Calculated properties

Task: estimate the PBEsol result for KLiO [I4/mmm, No. 139] (remark: without LO-TO splitting).
Answer: top optical phonon 772 cm⁻¹

Q: What does HSE06 give for BeZnSi₂Bi₄ [I4̄, No. 82]?
A: The calculated band gap is 0.17 eV.

Task: estimate the HSE12s result for Y₂GaSi [Pm, No. 6].
Answer: density of states within about 0.4 eV of the Fermi level 0.520 states/eV per atom, highest zone-centre vibration of the computed cell 305.9 cm⁻¹ and energy of mixing from YGa and YSi in the Cmcm structure -24.11 meV/atom

Task: estimate the PBEsol result for Al₃B₂P₃As₂ [R3m, No. 160] (biaxial ε_∥ = +0.75%, (0001) plane).
Answer: volume 17.8 Å³ per atom

Task: estimate the HSE06 result for HfRu₄Pt [F4̄3m, No. 216].
Answer: volume 15.2 Å³ per atom

Q: What does HSE06 give for W₃C₂ [R3̄c, No. 167]?
A: The volume is 11.6 Å³ per atom.

Q: What does r²SCAN give for Y3LuGa2B2 [Cm]?
A: The density is 6.322 g/cm³, the mean distance to the nearest neighbour is 2.575 Å, the lattice constant a is 8.270 Å, the lattice constant b is 7.462 Å, the lattice constant c is 5.532 Å and the β of the conventional cell is 112.0 °.

Q: What does PET-OMat-S+D3(BJ) (machine-learned potential) give for AgZn₂InSe₄ [I4̄2m, No. 121] (remark: without LO-TO splitting)?
A: The top optical phonon is 219 cm⁻¹.

Task: estimate the BEEF-vdW result for WRuCo₂ [P4/mmm, No. 123].
Answer: lowest optical phonon at the zone centre (negative if imaginary) 125.7 cm⁻¹

Task: estimate the HSE06 result for ZnN₆ [C2, No. 5].
Answer: calculated band gap 5.01 eV

Task: estimate the LDA result for Ca₄I₅Cl₃ [Cm, No. 8].
Answer: calculated band gap 3.56 eV

Q: What does PBEsol+D3 give for BaAu₂SnS₄ [I222, No. 23]?
A: The hole mass (harmonic mean over directions) is 0.539 m_e.

Q: What does HISS+SOC give for SnCdSe₂ [P6₃mc, No. 186]?
A: The calculated smallest direct gap is 1.838 eV.

Task: estimate the PBEsol result for Sr₂Ag [I4/mmm, No. 139] (in the unit cell of Ba₂Ag).
Answer: resistivity from phonons at 300 K (in the basal plane) 28.09 μΩ cm, resistivity from phonons at 300 K (along c) 23.86 μΩ cm, electron-phonon coupling constant λ 0.377 and electrons' mean free path at 300 K 7.393 nm

Task: estimate the vdW-DF3-opt2 result for In2Al5P3As4 [R3m] (remark: doubtful: it includes the strain energy of another functional's geometry).
Answer: energy of formation -0.45 eV per atom

Q: What does MACE-MPA-0 (machine-learned potential) give for Hf₂ZrTiN₄ [Pmmm, No. 47]?
A: The shear modulus (Hill average) is 133.6 GPa, the Young's modulus (Hill average) is 344.1 GPa, the Poisson's ratio (Hill average) is 0.288, the longitudinal speed of sound in a polycrystal is 6.665 km/s, the transverse speed of sound in a polycrystal is 3.636 km/s and the elastic Debye temperature is 537.4 K.